Calculated properties

Zn4Pd2Y(100) surface (space group No. 136) (7.3 Å film) was studied in HISS, where its theoretical band gap Eg equals 0.00 eV.
CoFe6(0001) surface (space group No. 166) (11.3 Å film) was studied in DFT-HSE06 (remark: doubtful: it includes the strain energy of another functional's geometry), where its surface formation energy equals 2.54 J/m2.
Within N12, a neutral oxygen vacancy defect (next to 1 Sn) in SnLa6O12 (space group No. 148) (38-atom cell) is found to have a density of electronic states g(E) within roughly 0.4 eV on either side of the Fermi level of 0.925 states/eV per atom.
The (010) surface of Cu2HgIn2S5 (space group Cm) (3.9 Å film) was studied in r2SCAN+rVV10, where its conduction band minimum below the vacuum level equals 4.03 eV.
Calcium-site lutetium in Hf2ZnCaN4 (space group No. 63) (1 in 4) was studied in DFT-r2SCAN, where its substitutional energy equals -0.40 eV.
Within DFT-r2SCAN, SnRuMg2 (space group No. 194) is found to have a cell length a of 4.544 Å, a c lattice constant of 8.631 Å, a ρ_calc of 5.774 g/cc, a nearest-neighbor distance averaged over all atoms of 2.720 Å and a shortest interatomic distance of 2.624 Å.
Within DFT-PBEsol, Cu8GdYb3 (space group No. 115) (remark: 4f moments left out) is found to have a total magnetic moment per atom of 0.60 μB per atom.
Cd3PbSe4 (space group No. 121) was studied in DFT-PBEsol, where its C33 equals 53.33 GPa, its C44 equals 4.57 GPa, its νH equals 0.439, its isotropic aggregate VP equals 3.061 km/s, its isotropic aggregate VS equals 1.008 km/s and its elastic Debye temperature θD equals 109.1 K.
Silicon-site aluminum in TiZnSiO5 (space group No. 9) (1 in 4) was studied in r2SCAN+D3(BJ) (remark: doubtful: it includes the strain energy of another functional's geometry), where its substitutional energy equals 2.51 eV.
Within optB88-vdW, Ta substituting for Sc in ScTe (space group P63/mmc) (1 in 16) is found to have a density of electronic states g(E) within roughly 0.4 eV on either side of the Fermi level of 0.752 states/eV per atom.
Within GAM, SnCa6SiO2 (space group No. 51) (remark: doubtful: it includes the strain energy of another functional's geometry) is found to have a ΔEf of -1.12 eV per atom.
Within DFT-r2SCAN, AgCuP2Se2 (space group No. 26) is found to have a ΔEf of -0.11 eV per atom.
Within r2SCAN+rVV10+SOC, PbAu3La4 (space group No. 25) is found to have a density of electronic states g(E) within roughly 0.4 eV on either side of the Fermi level of 0.900 states/eV per atom.
Within r2SCAN+rVV10, NiCo2VSi5(11-20) surface (space group No. 156) (3.8 Å film) is found to have a WF of 4.77 eV.
Within DFT-HSE06, PbRu17B18 (space group No. 160) is found to have a density of electronic states g(E) within roughly 0.4 eV on either side of the Fermi level of 0.234 states/eV per atom.
Within DFT-r2SCAN, a neutral B interstitial in AgAl5 (space group P3m1) (48-atom cell) is found to have a density of electronic states g(E) within roughly 0.4 eV on either side of the Fermi level of 0.341 states/eV per atom.